DFT results

[the study of adsorption in BEEF-vdW (on RPBE's structures)] A15 Mo3Al in Pm-3n, (100) surface: Bayesian error estimate for the CO adsorption energy (BEEF-vdW) = 0.15 eV
[the study of adsorption in BEEF-vdW (on RPBE's structures)] Ta₅ZrC₆(101̄) surface in No. 12: Bayesian error estimate for the CO adsorption energy (BEEF-vdW) = 0.14 eV
[the study of adsorption in BEEF-vdW (on RPBE's structures)] TaMo7 in Immm, (001) surface: Bayesian error estimate for the CO adsorption energy (BEEF-vdW) = 0.21 eV
[the study of adsorption in BEEF-vdW (on RPBE's structures)] Al₂Pt₂La(103) surface in No. 139: Bayesian error estimate for the CO adsorption energy (BEEF-vdW) = 0.16 eV
[the study of adsorption in BEEF-vdW (on RPBE's structures)] MoTaN(001) surface in No. 129, slab: large: Bayesian error estimate for the CO adsorption energy (BEEF-vdW) = 0.13 eV
[the study of adsorption in BEEF-vdW (on RPBE's structures)] Zr₅HfN₃(010) surface in No. 65: Bayesian error estimate for the CO adsorption energy (BEEF-vdW) = 0.20 eV
[the study of adsorption in BEEF-vdW (on RPBE's structures)] V₅Ge₃C(101̄0) surface in No. 193, slab: large: Bayesian error estimate for the CO adsorption energy (BEEF-vdW) = 0.14 eV
[the study of adsorption in BEEF-vdW (on RPBE's structures)] Zr₇Hf(0001) surface in No. 187, slab: large: Bayesian error estimate for the CO adsorption energy (BEEF-vdW) = 0.27 eV